Calculated properties

CaBiO2I (Cmcm) by HSE06 → computed band gap 3.78 eV
GaPtS (P2<sub>1</sub>, monoclinic), (001) face, 8.4 Å film by HISS → computed band gap 0.00 eV